Computed values

H in place of one Rh atom 0.5 Å below the Si-terminated MnP-type RhSi(011) surface, axes b < a < c, H sits at the side of the vacancy, whose formation is included | RPBE on rescaled rev-vdW-DF2 geometries (remark: the same calculation in rev-vdW-DF2 missed its lab check on pure metals; metastable, as the impurity lies lower away from the site) | substitutional formation energy of H on the Rh site relative to ½ H₂(g) and bulk Rh 2.14 eV | ΔE_seg (this site minus the equivalent site at 3.3 Å depth) -0.70 eV
substitutional Ni on the Si site 4.5 Å below the Mo/Si-terminated (110) surface of tetragonal MoSi₂ | BEEF-vdW on rescaled rev-vdW-DF2 geometries (remark: the same calculation in rev-vdW-DF2 missed its lab check on pure metals) | substitutional defect formation energy E_f (μ_Ni from ferromagnetic bulk Ni, μ_Si from bulk Si) 1.75 eV
TiSi(210) slab with one Ga atom substituted at the Ti site 3.1 Å below its Si/Ti-terminated surface, lattice parameters b < c < a, Ga relaxed off-site | r2SCAN+rVV10 on rescaled rev-vdW-DF2 geometries (remark: the same calculation in rev-vdW-DF2 missed its lab check on pure metals) | substitutional incorporation energy (Ga source: gaseous GaH₃ minus 3/2 H₂, Ti sink: crystalline Ti) 1.74 eV | ΔE_seg (this site minus the equivalent site at 5.1 Å depth) -0.53 eV
CoSi₂(110) slab with one Hf atom substituted at the Si site 3.8 Å below its Co/Si-terminated surface | BEEF-vdW on rescaled rev-vdW-DF2 geometries (remark: the same calculation in rev-vdW-DF2 missed its lab check on pure metals) | substitutional energy of Hf at the Si site (μ_Hf and μ_Si from the pure solids) 0.35 eV
Hf in place of one Si atom in the top plane of the Ni/Si-terminated NiSi(010) surface, axes b < a < c | BEEF-vdW on rescaled rev-vdW-DF2 geometries (remark: the same calculation in rev-vdW-DF2 missed its lab check on pure metals) | substitutional energy of Hf at the Si site (μ_Hf and μ_Si from the pure solids) -0.14 eV | ΔE_seg (this site minus the equivalent site at 5.0 Å depth) -0.92 eV
Ge substituting for W in amorphous W₆₄B₂₀N₁₆, arithmetic mean over sites | PBEsol on r2SCAN geometries (remark: not checked against measurements; a learned potential made the glass) | substitution energy relative to bulk Ge and bulk W 1.14 eV
one S-for-Sc substitution 2.6 Å deep in ScSi(010) with Sc termination, setting with b > a > c, off-site relaxation of S | RPBE on rescaled rev-vdW-DF2 geometries (remark: the same calculation in rev-vdW-DF2 missed its lab check on pure metals; run without spin, though it may be magnetic) | formation energy of substitutional S on the Sc site relative to H₂S(g) − H₂(g) and Sc(s) 2.62 eV | ΔE_seg (this site minus the equivalent site at 4.8 Å depth) -0.04 eV
B on Ta's site in amorphous Cu50Ta50, mean over sites | PBEsol on r2SCAN geometries (remark: not checked against measurements; a learned potential made the glass; only 2 sites gave a value) | substitution energy relative to bulk B and bulk Ta 0.60 eV
one silver atom incorporated on the silicon sublattice of Ti₅Si₃ at 2.6 Å below the Si/Ti-terminated (0001) face | rev-vdW-DF2 (remark: this method missed its lab check on pure metals) | substitutional energy of Ag at the Si site (μ_Ag and μ_Si from the pure solids) 2.61 eV | ΔE_seg (this site minus the equivalent site at 5.1 Å depth) -0.18 eV
Cu(111) with one top-layer Cu atom replaced by Sc | RPBE on rescaled rev-vdW-DF2 geometries (remark: the same calculation in rev-vdW-DF2 missed its lab check on pure metals) | substitutional energy of Sc at the Cu site (μ_Sc and μ_Cu from the pure solids) -0.47 eV | ΔE_seg (this site minus the equivalent site at 4.1 Å depth) -0.30 eV
Ir substituting for one Si atom at a depth of 4.6 Å in Si/Ti-terminated C54-TiSi₂(131), axis convention a < b < c | r2SCAN+rVV10 on rescaled rev-vdW-DF2 geometries (remark: the same calculation in rev-vdW-DF2 missed its lab check on pure metals) | substitutional energy of Ir at the Si site (μ_Ir and μ_Si from the pure solids) 1.03 eV
one rhodium atom incorporated on the cobalt sublattice of CoSi at 0.1 Å below the Co/Si-terminated (100) face | RPBE on rescaled rev-vdW-DF2 geometries (remark: the same calculation in rev-vdW-DF2 missed its lab check on pure metals; the clean slab may be magnetic) | Rh_Co defect formation energy (μ_Rh from solid Rh, μ_Co from ferromagnetic bulk Co) -0.83 eV
Zr in place of one Nb atom 4.1 Å below the Si-terminated NbSi2(10-12) surface | rev-vdW-DF2 (remark: this method missed its lab check on pure metals) | substitutional energy of Zr at the Nb site (μ_Zr and μ_Nb from the pure solids) 0.13 eV
H in place of one Rh atom 1.2 Å below the Rh(110) surface, H sits at the side of the vacancy, whose formation is included | RPBE on rescaled rev-vdW-DF2 geometries (remark: the same calculation in rev-vdW-DF2 missed its lab check on pure metals) | substitutional formation energy of H on the Rh site relative to ½ H₂(g) and bulk Rh 1.10 eV | ΔE_seg (this site minus the equivalent site at 5.2 Å depth) -0.43 eV
In in place of one Ru atom in the top plane of the Ru(10-11) surface | BEEF-vdW on rescaled rev-vdW-DF2 geometries (remark: the same calculation in rev-vdW-DF2 missed its lab check on pure metals) | substitutional incorporation energy (In source: gaseous InH₃ minus 3/2 H₂, Ru sink: crystalline Ru) -3.37 eV | ΔE_seg (this site minus the equivalent site at 4.4 Å depth) -2.39 eV
Sb_Ni in NiAl(100) (Al-terminated, site depth 4.3 Å) | RPBE on rescaled rev-vdW-DF2 geometries (remark: the same calculation in rev-vdW-DF2 missed its lab check on pure metals; the clean slab may be magnetic) | incorporation energy of Sb in place of Ni (Sb supplied by gaseous SbH₃ minus 3/2 H₂, removed atom added to the ferromagnetic Ni crystal) 2.85 eV